Computed values

* HfZrO4 in P-1, Co on Zr's site, an ordered alloy: DFT (r2SCAN) Bader charge of the Co atom in charge state +1 1.75 e, Bader charge of the Co atom in charge state -1 1.68 e, Bader charge of the Co atom in charge state -2 1.40 e, Bader charge of the Co atom in charge state -3 0.97 e
* GaAl3P4 in P-43m, Co on Al's site, an ordered alloy: DFT (r2SCAN) Bader charge of the Co atom in charge state +1 0.45 e, Bader charge of the Co atom in charge state -1 0.62 e